DFT results

At the LDA level, AlN with dual cation substitution by Mg (16.7%) and Hf (16.7%) in the layered-hexagonal (h-BN-type) phase, layers held planar (epitaxially strained to the (0001) plane of the wurtzite phase at 0% biaxial strain, single Al₃₂Mg₈Hf₈N₄₈ SQS) (remark: not checked against measurements) shows an a-axis lattice parameter of 3.219 Å and a lattice constant c of 4.451 Å.
At the RPBE + harmonic transition-state theory on rescaled rev-vdW-DF2 geometries and vibrations level, inward diffusion of Cl at the Ni/Si-terminated NiSi(111) surface (axes b < a < c, 1.3 Cl atoms/nm², from its most stable site on the surface to that 2.15 to 4.3 Å deep) (remark: not checked against measurements; a whole plane shifted sideways, so it may depend on the slab's size; rough, as the saddle is mainly a motion of other atoms; the saddle leads to a state with a displaced host atom) shows a log10 k (k in s⁻¹) at 200 °C of -62.1, a log10 k (k in s⁻¹) at 300 °C of -49.2 and a log10 k (k in s⁻¹) at 400 °C of -40.1.
According to r2SCAN, Sc-doped tetragonal (P42/nmc) Hf₀.₇₅Zr₀.₂₅O₂ with Sc on 6.25% of cation sites and compensating vacancies on 1.56% of O sites (fully relaxed, single Hf₂₃Zr₇Sc₂O₆₃ SQS) (remark: the same calculation in r2SCAN+rVV10 missed its lab check) has a relative energy with respect to the ferroelectric Pca2_1 phase of 49.7 meV per formula unit.
At the PBE0-D3(BJ)//ωB97X-D3(BJ) level, the gas-phase dissociative electron attachment e⁻ + TiH(iPr)3 → TiH(iPr)2⁻ (rearranged) + iPr (remark: not checked against measurements) shows a thermodynamic energy threshold E_thr at 0 K of 1.67 eV.
According to HSE06 on r2SCAN geometries, a Zn atom (bonded to 4 O; 3.83 Å from the defect) at interstitial H (charge +1; as a hydroxyl; nearest metals Zn at 2.3 Å, Zn at 2.3 Å, Zn at 2.6 Å, Zn at 2.6 Å and Zn at 2.7 Å) in amorphous In-Zn mixed oxide with a molar In-to-Zn ratio of 1:5 (remark: such values missed their lab check; a learned potential made the glass) has a C_Q(⁶⁷Zn) of 6.0 MHz.
At the B3LYP-D4/C-PCM level, the first transition state in the aqueous cleavage of the Zr-O bond of Zr(OSiH3)2(OH)-OSiH3 (a cluster model of a silicate of Zr) by H2O2 (keeping its O-O bond) (3 further explicit waters, etchant at 1 mol/L, a path on which the metal first binds the new group; at this point: Zr-O forms) shows a d(Zr–O) for the bond to the leaving group of 1.965 Å, an imaginary-mode frequency ν_i (magnitude) of 98 cm⁻¹, a Zr···O distance for the bond being formed of 3.099 Å and an angle between the incoming and leaving groups at the reaction center of 174 °.
At the r2SCAN molecular dynamics level, the recoil ejection of GaF from the surface of F-modified a-InGaZnO₄ (O → 2 F, 3.4 per nm²), initially bare (kick along the outward normal to the group GaF as a whole with ligands that it shared with its neighbours, which has 2 Ga-O, 2 Ga-F and 1 F-Zn bonds to the surface and whose Ga lies 1.52 Å below the highest atom, 1.16 nm² cell at 0 K, one trajectory after a recoil of 14.89 eV) (remark: a learned potential made the glass) shows a ΔE_pot(t = 9.38 fs) of 1.92 eV, a ΔE_pot(t = 20.16 fs) of 3.59 eV, a ΔE_pot(t = 32.39 fs) of 5.48 eV, a ΔE_pot(t = 45.83 fs) of 6.98 eV, a ΔE_pot(t = 61.88 fs) of 7.00 eV and a ΔE_pot(t = 83.93 fs) of 7.60 eV.
According to r2SCAN-D4/SMD//B3LYP-D4, the aqueous cleavage of the B-O bond of [BF3-OSiH3]⁻ (a cluster model of borosilicate glass) by water (helped by H3PO4) (3 extra explicit water molecules, etchant 1 M, non-lowest alternative pathway, dissociative route) (remark: this method missed its lab check; rough, as a constrained structure stands in for a saddle) has a Gibbs free energy of activation ΔG‡ at 25 °C for the greatest climb from the reactants or any previously reached minimum of 126.0 kJ mol⁻¹.
At the r2SCAN level, an O atom (bonded to 1 In and 2 Ga; to 2 In and 2 Ga without the defect; 2.34 Å from the defect) at interstitial H (charge +1; as a hydroxyl; nearest metals Ga at 2.4 Å, Ga at 2.5 Å, Ga at 2.9 Å, In at 3.0 Å and Ga at 3.1 Å) in amorphous In-Ga mixed oxide with a molar In-to-Ga ratio of 1:5 (remark: not checked against measurements; a learned potential made the glass; includes a lasting rearrangement of the glass; without the cell's charged background, about 0.2 eV higher per unit of positive charge; with the core hole its sign may differ) shows an initial-state ΔBE(O 1s) vs. the O mean in the defect-free film of -0.08 eV and an initial-state ΔBE(O 1s) vs. the same atom without the defect of -0.52 eV.
According to LAK on r2SCAN geometries, a Ga atom (bonded to 4 O; 3.81 Å from the defect) at an O vacancy (charge +2; the missing O was bonded to 1 Ga and 2 Zn; nearest metals Zn at 2.1 Å, Zn at 2.1 Å, Ga at 2.5 Å, Zn at 2.9 Å and Zn at 3.3 Å) in amorphous Ga-Zn mixed oxide with a molar Ga-to-Zn ratio of 1:2 (remark: such values missed their lab check; a learned potential made the glass; includes a lasting rearrangement of the glass) has a gallium-71 quadrupolar coupling C_Q of 10.9 MHz.
According to PBEsol, interstitial N at the coincidence interface of C54 TiSi2(001) with N-terminated TiN(111) (one solute atom per 1.38 nm², matched at 7:19 surface cells, rotated by 4.2°, TiN strained by -3.1% and -3.6%, with a the shortest axis and c the longest) (remark: the same calculation in r2SCAN missed its lab check; an idealized interface, with no sites tried inside the TiN; may depend strongly on the coverage; the conductor would break within itself first; the fracture surfaces are metastable) has a solute-induced change in the work of separation per solute atom in the Rice-Wang model, solute on the TiN side after fracture (negative = embrittling) of 0.94 eV.
At the HSE06 on r2SCAN geometries level, 4H-SiC (space group P6₃mc) in which Mg replaces 6.25% of the C atoms (3.0×10²¹ cm⁻³) (periodic array of neutral dopants, site beside 4 Si (quasi-cubic), at the undoped r2SCAN lattice, site symmetry 1, no spin-orbit coupling) (remark: not checked against measurements; the structure may be peculiar to so small a cell; another form is close in energy, and other methods may prefer it) shows a calculated Ē_IB − E_VBM of the lowest in-gap impurity band of 1.15 eV, a calculated minimum energy of the lowest impurity band in the band gap, measured from the valence band maximum of 0.79 eV, a calculated upper edge of the lowest impurity band in the forbidden gap relative to the valence-band top of 1.53 eV, an occupation of the lowest impurity band in the band gap of 100 %, a Mg site-projected fraction of the lowest impurity band in the gap of 5 % and a weight on atoms neighboring Mg of the lowest impurity band in the band gap of 51 %.
According to PBEsol, the band of the C-C stretch of CH bonded to two C and Ru (mixed with the bend of CH bonded to two C and Ru; C-C stretch of CH2 bonded to two C; the highest in wavenumber of 4 such; one mode per cell) at the reacting site after the step Ru(EtCp)2 → C14H17Ru* + H* (Ru(EtCp)2 dissociates at a C-H bond of an ethyl's CH3) on p(2×2)-O on Ir(111) at a quarter monolayer in fcc hollows (simulation cell of 1.0 nm²) (remark: the product may have lower forms) has a d_avg of the bonds involved in the stretching mode of 1.436 Å.
According to HSE06, the B–Hf complex (B_Si–Hf_Si) in β-Si₃N₄ (charge 0, spin 1/2, about Cs symmetry, nucleus: Si with 4 N at 1.73 to 1.76 Å, 3.2 Å from the atom with the most spin, mean of 2 alike) (remark: the isotropic part lacks core polarization) has a ²⁹Si principal hyperfine coupling constant (smallest in magnitude) of 3.69 MHz, a ²⁹Si hyperfine parameter A_2 (principal values ordered by magnitude) of 5.40 MHz and a largest-magnitude principal value of the ²⁹Si hyperfine tensor of 5.59 MHz.
At the r2SCAN level, an Bi atom occupying an Ti site in amorphous Ti₃₅Al₁₅N₅₀ (averaged over sites) (remark: not checked against measurements; a learned potential made the glass; some hops don't start from their lowest state; only 1 site gave a value; sites were chosen for an easy hop of the host's atom) shows an E_m (hop into adjacent Ti vacancy) of 0.07 eV.
According to r2SCAN with half a core hole, an O atom (of a hydroxyl; neighbours Ga at 1.93 Å (which has 4 O), Zn at 2.09 Å (4 O); H at 0.971 Å; 0.97 Å from the defect) at interstitial H (charge +1; as a hydroxyl; nearest metals Ga at 2.5 Å, Zn at 2.6 Å, In at 3.0 Å, Zn at 3.0 Å and Zn at 3.1 Å) in amorphous In-Ga-Zn oxide (In:Ga:Zn = 1:3:6) (remark: such values missed their lab check; a learned potential made the glass) has an O K-edge NEXAFS onset shift referenced to the same atom without the defect of 2.14 eV and an O K-edge XANES centroid shift (same atom, with defect minus without) of 1.31 eV.